Calculated properties

[r2SCAN shifted to the HSE06 gap] RuP3 in P-1: refractive index at 589 nm (at 29° from a) = 4.01, refractive index at 589 nm (at 39° from c) = 4.25, refractive index at 589 nm (at 19° from b) = 4.33